Calculated properties

GeSiO$_4$ in C222$_1$, (110) face, film thickness 5.1 Å
functional: DFT-PBE
mean distance to the nearest neighbour: 1.669 Å
distance between the film's outermost nuclei: 2.394 Å
shortest distance between two atoms: 1.634 Å

Ti5Si3 in P63/mcm, Ge substituting for Si, 16.7% Ge
functional: DFT (LDA)
density of states within about 0.4 eV of the Fermi level: 0.708 states/eV per atom

YGa2 in P6/mmm, (11-20) surface, 8.5 Å film
functional: DFT-PBE
calculated band gap: 0.00 eV
experiment: bulk YGa2 (C32, P6/mmm): band gap = 0 eV (a metal, no gap)

Mo$_2$WS$_3$Se$_3$ in Cm, nanosheet, 1 ML
functional: rev-vdW-DF2
remark: doubtful
ionization energy: 5.52 eV

ThGeTe in I4/mmm
functional: rev-vdW-DF2
remark: doubtful: it includes the strain energy of another functional's geometry
formation energy: -1.05 eV/atom

scandium tantalum gallium arsenide (ScTaGa$_2$As$_2$) in F222, (110) face, film thickness 4.4 Å
functional: PET-OMat-S (machine-learned potential)
surface energy: 0.66 J/m2

4H-germanium, substitutional Sb atom (site 1 of 2), on 1 of 32 sublattice sites
functional: SevenNet-0 (machine-learned potential)
substitution energy: 0.29 eV

L12 Zn$_3$Nb, neutral Zn vacancy, 32-atom supercell, Zn-rich conditions
functional: DFT (LDA)
remark: doubtful: it includes the strain energy of another functional's geometry
formation energy: 2.57 eV

indium metal in Fm$\bar{3}$m, substitutional Ag atom, on 1 of 27 sublattice sites
functional: PBE+D4
density of states within about 0.4 eV of the Fermi level: 0.451 states/eV per atom

barium nitride (Ba$_3$N) in P$\bar{3}$1m, neutral Ba vacancy, 24-atom simulation cell
functional: AM05
density of states within about 0.4 eV of the Fermi level: 0.605 states/eV per atom

dilithium iron tetrachloride in Cmmm, neutral Li vacancy, pure-element reservoirs, 28-atom supercell
functional: MACE-MPA-0 (machine-learned potential)
formation energy: 2.38 eV

beryllium zinc oxide (Be$_5$ZnO$_6$) in Cm, neutral Be vacancy (site 5 of 5), 36-atom simulation cell
functional: DFT (LDA)
remark: doubtful
net spin moment of the cell: 2 μB